| compound | system | method | remark | substitution energy [eV] |
|---|---|---|---|---|
| vacancy-ordered double perovskite Cs2PtI6 | Fe replacing Pt (FePt), 1 in every 4 substituted | r2SCAN+rVV10 | doubtful: it includes the strain energy of another functional's geometry | 0.3 |